Calculated properties

When a 2D form of As2Te3 is calculated with GLLB-SC, the directional harmonic mean hole mass ⟨1/m_h*⟩⁻¹ is 0.255 m0.
When Ni3B (space group R-3c, #167) (on the lattice of Ni3C) is calculated with DFT (PBE), the ⟨d_NN⟩ is 1.919 angstrom and the ⟨d⟩ from the B site to its 6 NNs is 1.919 angstrom.
When CuGaTi2O6 (space group R3, #146) (+0.8% uniaxial strain along [1-100]) is calculated with DFT (PBE) (remark: doubtful), the directional harmonic mean hole mass ⟨1/m_h*⟩⁻¹ is 5.046 m0.
We ran r2SCAN meta-GGA on CuNiSeTe (space group R3m, #160) (at 12 GPa) and found that its electronic density of states near the Fermi level (within about 0.2 eV) is 0.521 states/eV per atom and its mean Fermi speed is 5.912 10⁵ m/s.